Computed values

We ran scalar-relativistic CCSD(T) on a free pair of neutral cobalt and strontium atoms (collision: head-on, energy: CM frame, electronic state: lowest found) (remark: not checked against measurements; less sure, as one determinant describes the pair poorly) and found that its closest-approach distance at 1 eV is 2.088 Å and its closest-approach distance at 3 eV is 1.741 Å.
We ran scalar-relativistic LDA on a free pair of neutral fluorine and neon atoms (collision: head-on, energy: CM frame, electronic state: lowest found) (remark: not checked against measurements) and found that its closest-approach distance at 1000 eV is 0.294 Å and its closest-approach distance at 3000 eV is 0.1658 Å.
We ran scalar-relativistic Hartree-Fock on a free pair of neutral boron and xenon atoms (collision: head-on, energy: CM frame, electronic state: lowest found) (remark: not checked against measurements) and found that its closest-approach distance at 1000 eV is 0.4154 Å and its closest-approach distance at 3000 eV is 0.2595 Å.
When a free pair of neutral lithium and lutetium atoms (collision: head-on, energy: CM frame, electronic state: lowest found) is calculated with scalar-relativistic r2SCAN (remark: not checked against measurements), the closest-approach distance at 1000 eV is 0.3437 Å and the closest-approach distance at 3000 eV is 0.2168 Å.
We ran scalar-relativistic ωB97M-V on a free pair of neutral carbon and aluminum atoms (collision: head-on, energy: CM frame, electronic state: lowest found) (remark: not checked against measurements) and found that its closest-approach distance at 1000 eV is 0.2805 Å and its closest-approach distance at 3000 eV is 0.1538 Å.
We ran scalar-relativistic MP2 on an isolated pair of neutral Al and Cl atoms (lowest electronic state found, head-on collision, by centre-of-mass energy) (remark: not checked against measurements) and found that its closest-approach distance at 1 eV is 1.538 Å, its closest-approach distance at 3 eV is 1.486 Å, its closest-approach distance at 10 eV is 1.362 Å, its closest-approach distance at 30 eV is 1.171 Å, its closest-approach distance at 100 eV is 0.875 Å and its closest-approach distance at 300 eV is 0.622 Å.
We ran scalar-relativistic r2SCAN on an isolated pair of neutral P and Zr atoms (lowest electronic state found, head-on collision, by centre-of-mass energy) (remark: not checked against measurements) and found that its closest-approach distance at 300 eV is 0.771 Å, its closest-approach distance at 1000 eV is 0.525 Å and its closest-approach distance at 3000 eV is 0.3517 Å.
When an isolated pair of neutral N and Bi atoms (lowest electronic state found, head-on collision, by centre-of-mass energy) is calculated with scalar-relativistic CCSD(T) (remark: not checked against measurements), the closest-approach distance at 1000 eV is 0.492 Å and the closest-approach distance at 3000 eV is 0.3273 Å.
We ran scalar-relativistic Hartree-Fock on an isolated pair of neutral Sr and Xe atoms (lowest electronic state found, head-on collision, by centre-of-mass energy) (remark: not checked against measurements) and found that its closest-approach distance at 1000 eV is 0.707 Å and its closest-approach distance at 3000 eV is 0.4973 Å.
We ran scalar-relativistic CCSD(T) on an isolated pair of neutral Ar and Sr atoms (lowest electronic state found, head-on collision, by centre-of-mass energy) (remark: not checked against measurements) and found that its closest-approach distance at 1 eV is 2.503 Å, its closest-approach distance at 3 eV is 2.152 Å, its closest-approach distance at 10 eV is 1.794 Å, its closest-approach distance at 30 eV is 1.458 Å, its closest-approach distance at 300 eV is 0.810 Å and its closest-approach distance at 1000 eV is 0.544 Å.
When a free pair of neutral cadmium and iridium atoms (collision: head-on, energy: CM frame, electronic state: lowest found) is calculated with scalar-relativistic ωB97M-V (remark: not checked against measurements), the closest-approach distance at 300 eV is 0.986 Å, the closest-approach distance at 1000 eV is 0.744 Å and the closest-approach distance at 3000 eV is 0.548 Å.
When a free pair of neutral silicon and palladium atoms (collision: head-on, energy: CM frame, electronic state: lowest found) is calculated with scalar-relativistic Hartree-Fock (remark: not checked against measurements), the closest-approach distance at 1 eV is 1.776 Å, the closest-approach distance at 3 eV is 1.654 Å, the closest-approach distance at 10 eV is 1.458 Å, the closest-approach distance at 30 eV is 1.243 Å, the closest-approach distance at 100 eV is 1.001 Å and the closest-approach distance at 300 eV is 0.772 Å.
When a free pair of neutral lithium and nickel atoms (collision: head-on, energy: CM frame, electronic state: lowest found) is calculated with scalar-relativistic LDA (remark: not checked against measurements), the closest-approach distance at 1 eV is 1.319 Å, the closest-approach distance at 3 eV is 1.184 Å, the closest-approach distance at 10 eV is 0.993 Å, the closest-approach distance at 30 eV is 0.808 Å, the closest-approach distance at 100 eV is 0.601 Å and the closest-approach distance at 300 eV is 0.4164 Å.
We ran scalar-relativistic MP2 on an isolated pair of neutral Mn and Cd atoms (lowest electronic state found, head-on collision, by centre-of-mass energy) (remark: not checked against measurements) and found that its closest-approach distance at 1000 eV is 0.607 Å and its closest-approach distance at 3000 eV is 0.4289 Å.
We ran scalar-relativistic LDA on an isolated pair of neutral Zr and I atoms (lowest electronic state found, head-on collision, by centre-of-mass energy) (remark: not checked against measurements) and found that its closest-approach distance at 1 eV is 1.990 Å, its closest-approach distance at 3 eV is 1.922 Å, its closest-approach distance at 10 eV is 1.769 Å, its closest-approach distance at 30 eV is 1.550 Å, its closest-approach distance at 100 eV is 1.245 Å and its closest-approach distance at 300 eV is 0.962 Å.
When a free pair of neutral germanium and lutetium atoms (collision: head-on, energy: CM frame, electronic state: lowest found) is calculated with scalar-relativistic MP2 (remark: not checked against measurements), the closest-approach distance at 1 eV is 1.959 Å, the closest-approach distance at 3 eV is 1.834 Å, the closest-approach distance at 10 eV is 1.622 Å, the closest-approach distance at 30 eV is 1.386 Å and the closest-approach distance at 100 eV is 1.120 Å.
We ran scalar-relativistic ωB97M-V on a free pair of neutral argon and bismuth atoms (collision: head-on, energy: CM frame, electronic state: lowest found) (remark: not checked against measurements) and found that its closest-approach distance at 300 eV is 0.892 Å, its closest-approach distance at 1000 eV is 0.638 Å and its closest-approach distance at 3000 eV is 0.4446 Å.
We ran scalar-relativistic r2SCAN on a free pair of neutral iodine and rhenium atoms (collision: head-on, energy: CM frame, electronic state: lowest found) (remark: not checked against measurements) and found that its closest-approach distance at 300 eV is 1.012 Å, its closest-approach distance at 1000 eV is 0.756 Å and its closest-approach distance at 3000 eV is 0.557 Å.
We ran scalar-relativistic LDA on a free pair of neutral potassium and gold atoms (collision: head-on, energy: CM frame, electronic state: lowest found) (remark: not checked against measurements) and found that its closest-approach distance at 1000 eV is 0.625 Å and its closest-approach distance at 3000 eV is 0.441 Å.
When a free pair of neutral zinc and tantalum atoms (collision: head-on, energy: CM frame, electronic state: lowest found) is calculated with scalar-relativistic LDA (remark: not checked against measurements; lacks spin-orbit coupling, which matters here), the closest-approach distance at 1 eV is 2.015 Å, the closest-approach distance at 3 eV is 1.856 Å, the closest-approach distance at 10 eV is 1.611 Å, the closest-approach distance at 30 eV is 1.359 Å and the closest-approach distance at 100 eV is 1.093 Å.
When an isolated pair of neutral Y and Os atoms (lowest electronic state found, head-on collision, by centre-of-mass energy) is calculated with scalar-relativistic CCSD(T) (remark: not checked against measurements; lacks spin-orbit coupling, which matters here), the closest-approach distance at 1 eV is 1.734 Å, the closest-approach distance at 3 eV is 1.677 Å, the closest-approach distance at 10 eV is 1.556 Å, the closest-approach distance at 30 eV is 1.390 Å and the closest-approach distance at 100 eV is 1.163 Å.
When a free pair of neutral magnesium and niobium atoms (collision: head-on, energy: CM frame, electronic state: lowest found) is calculated with scalar-relativistic r2SCAN (remark: not checked against measurements), the closest-approach distance at 1 eV is 2.101 Å, the closest-approach distance at 3 eV is 1.896 Å, the closest-approach distance at 10 eV is 1.596 Å, the closest-approach distance at 30 eV is 1.299 Å, the closest-approach distance at 100 eV is 0.993 Å and the closest-approach distance at 300 eV is 0.720 Å.
When an isolated pair of neutral Mg and Os atoms (lowest electronic state found, head-on collision, by centre-of-mass energy) is calculated with scalar-relativistic Hartree-Fock (remark: not checked against measurements; lacks spin-orbit coupling, which matters here), the closest-approach distance at 1 eV is 2.176 Å, the closest-approach distance at 3 eV is 1.932 Å, the closest-approach distance at 10 eV is 1.615 Å, the closest-approach distance at 30 eV is 1.319 Å and the closest-approach distance at 100 eV is 1.025 Å.
We ran scalar-relativistic LDA on a free pair of neutral sodium and silver atoms (collision: head-on, energy: CM frame, electronic state: lowest found) (remark: not checked against measurements) and found that its closest-approach distance at 1000 eV is 0.501 Å and its closest-approach distance at 3000 eV is 0.3317 Å.